Q: What does r2SCAN give for IrPtZn2 in P4/mmm?
A: The mean Ir Bader volume is 17.7 Å^3, the mean Pt Bader volume is 18.1 Å^3 and the mean Zn Bader volume is 9.7 Å^3.

Task: estimate the r2SCAN result for Ba2ZnTeO6 in Fm-3m.
Answer: mean Ba Bader volume 21.1 Å^3, mean Zn Bader volume 8.8 Å^3, mean Te Bader volume 8.4 Å^3 and mean O Bader volume 12.6 Å^3

Q: What does r2SCAN give for antiperovskite Tb3InN?
A: The mean Tb Bader volume is 19.1 Å^3, the mean In Bader volume is 40.4 Å^3 and the mean N Bader volume is 14.6 Å^3.

Q: What does r2SCAN give for ScZrRuCu in F-43m?
A: The mean Sc Bader volume is 10.6 Å^3, the mean Zr Bader volume is 14.4 Å^3, the mean Ru Bader volume is 25.3 Å^3 and the mean Cu Bader volume is 17.8 Å^3.

Task: estimate the r2SCAN result for Zn(HSeO3)2 in P21/c.
Answer: mean Zn Bader volume 8.8 Å^3, mean H Bader volume 1.5 Å^3, mean Se Bader volume 15.3 Å^3 and mean O Bader volume 15.0 Å^3

Q: What does r2SCAN give for Pd5PtAu6 in Immm?
A: The mean Pd Bader volume is 15.0 Å^3, the mean Pt Bader volume is 17.1 Å^3 and the mean Au Bader volume is 17.0 Å^3.

Q: What does r2SCAN+rVV10 give for Ba2IrGaN in P4/mmm?
A: The mean Ba Bader volume is 26.7 Å^3, the mean Ir Bader volume is 27.9 Å^3, the mean Ga Bader volume is 33.7 Å^3 and the mean N Bader volume is 12.4 Å^3.

Task: estimate the r2SCAN result for FrSc(CO3)2 in C2/c.
Answer: mean Fr Bader volume 38.3 Å^3, mean Sc Bader volume 8.6 Å^3, mean C Bader volume 3.0 Å^3 and mean O Bader volume 15.9 Å^3

Task: estimate the r2SCAN+rVV10 result for La6Ge2PS3 in C2/m.
Answer: mean La Bader volume 23.1 Å^3, mean Ge Bader volume 35.1 Å^3, mean P Bader volume 32.6 Å^3 and mean S Bader volume 30.2 Å^3

Q: What does r2SCAN give for Na3Mg2SbSe6 in C2/m?
A: The mean Na Bader volume is 9.7 Å^3, the mean Mg Bader volume is 6.2 Å^3, the mean Sb Bader volume is 17.6 Å^3 and the mean Se Bader volume is 36.8 Å^3.

Task: estimate the r2SCAN result for Pt5Zn2Al in Pbam.
Answer: mean Pt Bader volume 18.4 Å^3, mean Zn Bader volume 9.8 Å^3 and mean Al Bader volume 4.6 Å^3

Task: estimate the r2SCAN result for CaPd6Sn in P-6m2.
Answer: mean Ca Bader volume 11.2 Å^3, mean Pd Bader volume 17.4 Å^3 and mean Sn Bader volume 16.3 Å^3